Computed values

SmSeO3Cl (Pnma), (010) surface, 3.6 Å film by hybrid DFT (HSE06) -> highest spin magnetic moment among all atomic sites 4.880 μ_B
Mn2SnS6 (C2/m), sheet, 2 layers by rVV10 -> highest spin magnetic moment among all atomic sites 2.883 μ_B
Sm3SbO3 (C2/m) by hybrid DFT (HSE06) -> highest spin magnetic moment among all atomic sites 5.040 μ_B
L12 CrCo3 (Pm-3m) by DFT (r2SCAN) (remark: doubtful: the cells may be in different spin or electronic states, so their differences needn't come from the stated change) -> highest spin magnetic moment among all atomic sites 1.480 μ_B
CoAl (P3m1), (11-20) surface, 5.3 Å film by hybrid DFT (HSE06) -> highest spin magnetic moment among all atomic sites 2.034 μ_B
K2MnH6 (Fm-3m), Bi substituting for Mn, 1 in 4 by PBEsol+SOC -> highest spin magnetic moment among all atomic sites 3.051 μ_B, largest absolute orbital contribution to an atom's magnetic moment 0.002 μ_B
Ag2FeSnSeS3 (Pmn21) by TM (remark: not the ground state) -> highest spin magnetic moment among all atomic sites 3.171 μ_B
NdZnAsO(101) slab (#129), t_film = 3.6 Å by DFT (PBEsol) -> highest spin magnetic moment among all atomic sites 2.873 μ_B
LiTl2TiCl6, (10-10)-oriented film, thickness: approx. 12 Å, indexing: ordered cell, substitution: Br for outermost Cl by DFT (r2SCAN) -> highest spin magnetic moment among all atomic sites 0.848 μ_B
LiFePb2O6 (#15) by DFT (r2SCAN) (remark: not the ground state) -> highest spin magnetic moment among all atomic sites 3.995 μ_B
Na2CoSnO4 (#10) by DFT (PBEsol) -> highest spin magnetic moment among all atomic sites 2.536 μ_B
cubic Cs2AgFeCl6(110) slab, t_film = 7.1 Å by DFT (r2SCAN) (remark: not the ground state) -> highest spin magnetic moment among all atomic sites 3.979 μ_B
Hf2CrN3(001) slab (#71), t_film = 4.6 Å by hybrid DFT (HSE06) -> highest spin magnetic moment among all atomic sites 2.633 μ_B
LiSr4Fe3O12 (Im-3m) by HSE12s -> highest spin magnetic moment among all atomic sites 3.336 μ_B
RbIrPoO6 (#149) by mBEEF -> highest spin magnetic moment among all atomic sites 1.079 μ_B
VBiO3 (#62) by r²SCAN+rVV10 -> highest spin magnetic moment among all atomic sites 1.641 μ_B